Calculated properties

r2SCAN+U gives BaCu6O4 (I4122) (temperature: 300) a lattice thermal conductivity along c at 300 K by the Boltzmann equation in r2SCAN+U of 1.48 W/(m K). Measurements on CuAlO2 (R-3m) find a thermal conductivity of 3.5 W/(m K) (delafossite, 298 K). r2SCAN+U gives delafossite cuprous aluminate (R-3m, no. 166) (temperature: 300, grain: 20) a lattice thermal conductivity along c at 300 K by the Boltzmann equation in r2SCAN+U of 67.11 W/(m K). r2SCAN+U gives 3R-CuRhO2 (temperature: 300) a lattice thermal conductivity along c at 300 K by the Boltzmann equation in r2SCAN+U of 66.99 W/(m K). r2SCAN+U predicts that monoclinic NaCuO2 (sodium cuprate(III)) (C2/m, no. 12) (temperature: 300) has a lattice thermal conductivity along c at 300 K by the Boltzmann equation in r2SCAN+U of 7.42 W/(m K).